Computed values

Calculations on a pair made of antimony on a lattice site and tin on a lattice site in diamond cubic Si (Fd-3m, no. 227) with DFT-HSE06 yield a total magnetic moment in charge state +1 of 0 μ_B. With DFT-HSE06, we obtain for a pair made of a substitutional magnesium impurity at the hafnium site and an interstitial hydrogen atom in o-HfO2 (Pca2_1, no. 29) (remark: the host may rearrange around Mg_Hf–H_i(+1)) a total magnetic moment in charge state +1 of 0 μ_B. Calculations on a pair made of an oxygen vacancy and an oxygen vacancy in rhombohedral perovskite LaAlO3 with DFT-HSE06 yield a total magnetic moment in charge state +4 of 0 μ_B, a total magnetic moment in charge state +2 of 0 μ_B, a total magnetic moment in charge state +1 of 1 μ_B and a total magnetic moment in charge state 0 of 0 μ_B. Calculations on C on Ga's site next to Mn on Ga's site in wurtzite GaN (P63mc) with DFT-HSE06 yield a total magnetic moment in charge state +3 of 2 μ_B, a total magnetic moment in charge state +2 of 3 μ_B, a total magnetic moment in charge state +1 of 4 μ_B and a total magnetic moment in charge state 0 of 5 μ_B. With DFT-HSE06, we obtain for Si on Ga's site next to a vacancy of As in zinc-blende GaAs (F-43m) (remark: Si_Ga–v_As can rearrange into a lower defect) a total magnetic moment in charge state +2 of 0 μ_B and a total magnetic moment in charge state 0 of 0 μ_B. With DFT-HSE06, we obtain for a pair made of a substitutional tantalum impurity at the tin site and a tin vacancy in rutile SnO2 (remark: Ta_Sn–v_Sn(+1) can rearrange into a lower defect; the host may rearrange around Ta_Sn–v_Sn(+1); Ta_Sn–v_Sn can rearrange into a lower defect) a total magnetic moment in charge state +1 of 0 μ_B. Calculations on a pair made of a substitutional titanium impurity at the indium site and a substitutional zinc impurity at the indium site in cubic In2O3 with DFT-HSE06 (remark: the host may rearrange around Ti_In–Zn_In(+2)) yield a total magnetic moment in charge state +2 of 2 μ_B. With DFT-HSE06, we obtain for P on Si's site next to vanadium (V, which isn't a vacancy) on Si's site in 4H-SiC (P63mc) a total magnetic moment in charge state +2 of 0 μ_B, a total magnetic moment in charge state +1 of 1 μ_B and a total magnetic moment in charge state 0 of 2 μ_B.